Simulation summary

compound  space group  theory  volume [Å³/atom]
Al4P3As  I-42m  PET-OMat-S (machine-learned potential)  21.5